We ran DFT (PBEsol) on Sr2In2O5 (strontium indium oxide) (C2/m) and found that its εs is 15.